When a (0001)-oriented surface of geikielite (MgO₃Ti) (d_slab = 13.9 Å) is calculated with HSEsol, the calculated smallest direct gap is 5.270 eV. As measured, bulk MgO3Ti (R-3) has a band gap of 3.7 eV (298 K).